DFT results

r²SCAN+rVV10 gives orthorhombic K2Se3(010) on a cubic LiBr(100) substrate a work of separation of 0.374 J/m², a shortest distance across of 2.67 Å and an interface dipole of -1.27 eV.